Task: estimate the rev-vdW-DF2 result for SnPtBr6 (R3, No. 146).
Answer: volume 30.7 Å³ per atom

Q: What does DFT (r2SCAN) give for NaMgPO4 (P21/c)?
A: The density is 2.74 g/cm³ and the cohesive energy is 5.15 eV/atom.

Task: estimate the DFT (r2SCAN) result for NbScS2 (P21/m, No. 11).
Answer: volume 16.9 Å³ per atom

Q: What does DFT (PBE) give for Ti3Zn2B5 (R-3m)?
A: The magnetic moment is 0.00 μB per atom.

Q: What does r²SCAN+rVV10 give for GaOBr (Pca21, No. 29)?
A: The magnetic moment is 0.00 μB per atom.

Task: estimate the DD-r²SCANH result for BeSiO3 (Pbcm, No. 57).
Answer: excess of the least direct gap over the band gap by DD-r2SCANH 0.19 eV

Q: What does DFT (r2SCAN) give for Rh5Zr3 (Cmcm, No. 63)?
A: The magnetic moment is 0.00 μB per atom.

Q: What does DFT (r2SCAN) give for HfLu2O5 (Cc, No. 9)?
A: The volume is 13.7 Å³ per atom.

Q: What does BEEF-vdW give for zavaritskite (BiOF) (compare: structure)?
A: The formation energy in BEEF-vdW is -1.875 eV per atom, the spread of the formation energy over BEEF-vdW's ensemble is 0.208 eV per atom, the spread of the energy above the lower structure in its try's report is 18 meV per atom and the share of the ensemble in which it lies below the lower structure in its try's report is 30 %.

Task: estimate the DFT (r2SCAN) result for CoAgCs3O4 (C2/m, No. 12).
Answer: volume 26.4 Å³ per atom

Task: estimate the DFT (PBE) result for Ni2YSi2 (I4/mmm, No. 139).
Answer: magnetic moment 0.00 μB per atom

Q: What does DFT (r2SCAN) give for AuNaSb (P63/mmc, No. 194)?
A: The formation energy is -0.35 eV per atom.

Task: estimate the DFT (r2SCAN) result for Ta2PbCs2O7 (Imm2, No. 44).
Answer: electronic permittivity by r2SCAN 4.28

Task: estimate the r²SCAN+U result for MnCoMgF6 (Cmm2, No. 35).
Answer: density 3.91 g/cm³ and energy above competing phases 5 meV/atom

Q: What does r²SCAN+U+rVV10 fit to orders, Monte Carlo give for CaMn2O4 (Cmcm) (transition: Néel)?
A: The Néel temperature by the fit to orders is 173 K.
As measured, CaMn2O4 (orthorhombic, Pbcm) has a Néel temperature of 225 K.

Task: estimate the r²SCAN+rVV10 result for Cu3CsS2 (P-3m1, No. 164).
Answer: formation energy -0.59 eV per atom